Simulation summary

rev-vdW-DF2 predicts that strontium peroxide (SrO2) [#64] has an E_form of -2.09 eV per atom. In experiments on SrO2 (I4/mmm), the formation enthalpy is -156.4 kcal/mol (single crystal, 298 K).